Calculated properties

r²SCAN run on triclinic MoNa4O2N2(011) (P-1), terminated by Na over Na and N, from the bulk band edges finished: VBM depth below vacuum = 3.45 eV
r²SCAN+rVV10 with HSE06 band edges run on monoclinic Zn2HgSe3 (Cc), Li at the Zn position, Wyckoff position 4a at (0.0, 0.25, 0.51), chemical potentials most favourable to the defect finished: formation energy in the +1 charge state with the Fermi level at the valence band maximum = 1.33 eV, formation energy in the 0 charge state with the Fermi level at the valence band maximum = 0.85 eV, formation energy in the -1 charge state with the Fermi level at the valence band maximum = 0.89 eV
HSE run on 4H-SiC, N at the C position next to the F interstitial finished: binding energy Eb (energy released on pairing) for N(C)^{+} + F(i)^{+} → (N(C)-F(i))^{2+} = -0.18 eV, binding energy Eb (energy released on pairing) for N(C)^{+} + F(i)^{-} → (N(C)-F(i))^{0} = 0.88 eV
r²SCAN run on orthorhombic Co2Y3(010) (Pnnm), terminated by Y over Co, Y, Y and Co finished: magnetic moment within the atomic spheres of the uppermost Co atoms = 1.19 μ_B